First-principles data

Al6Cu2AgNi (P3m1), point defect Au_{Ni}, 1-in-4 replacement by DFT (r2SCAN) => substitutional energy 1.07 eV
AlAuTi (I4mm), point defect Pb_{Al}, 1-in-9 replacement by DFT-PBEsol => substitutional energy 1.74 eV
Zn2CdBeS4 (Cm), point defect P_{S} (site 1 of 8), 1-in-16 replacement by DFT (r2SCAN) => substitutional energy 2.36 eV
Cu3Pt4Cr (C2/m), point defect Ni_{Cu} (next to 4 Cr and 8 Pt), 1-in-12 replacement by MACE-MPA-0 (machine-learned potential) => substitutional energy 0.04 eV
Cu2GeS2Se (Imm2), point defect Mg_{Cu}, 1-in-10 replacement by MACE-MPA-0 (machine-learned potential) => substitutional energy -1.67 eV
ZnMo3 (Pm-3n), substitutional vanadium on the Mo site, 1-in-24 replacement by DFT-PBEsol => substitutional energy -0.03 eV
pyrite-type SiN2, point defect Sn_{Si}, 1-in-16 replacement by SevenNet-l3i5 (machine-learned potential) => substitutional energy 4.25 eV
Al2Cu9Sr3 (C2/m), point defect Zn_{Cu} (4-fold site), 1-in-18 replacement by DFT-PBEsol => substitutional energy -0.25 eV
BiZnSrF (P4/nmm), point defect S_{Bi}, 1-in-8 replacement by hybrid DFT (HSE06) (remark: doubtful) => substitutional energy -0.57 eV
Al6PAsSb4 (P1), point defect Pb_{Al} (site 6 of 6), 1-in-24 replacement by SOGGA11 (remark: doubtful) => substitutional energy 1.86 eV
Pt8Y3Ca (P3m1), point defect Cu_{Pt} (site 2 of 4), 1-in-24 replacement by DFT-PBEsol => substitutional energy 0.64 eV
Zn2PN3 (Cmc21), Pb substituting for Zn, 1 in 12 by DFT (r2SCAN) => substitutional energy 3.82 eV
Au3Y2Ca (P4/mmm), point defect Pt_{Au} (14-fold site), 1-in-12 replacement by DFT (r2SCAN) => substitutional energy -0.62 eV
SnGe9Si2 (Cm), point defect Bi_{Ge} (site 4 of 9), 1-in-27 replacement by PET-MAD-S 1.6 (machine-learned potential) => substitutional energy 1.18 eV
ordered Mg0.25Cd0.25Zn0.5S (I-42m), point defect O_{S}, 1-in-20 replacement by DFT (r2SCAN) => substitutional energy -0.87 eV
ordered CdGeP1.5As0.5 (C2), point defect Te_{As}, 1-in-4 replacement by DFT-PBEsol (remark: doubtful) => substitutional energy 0.65 eV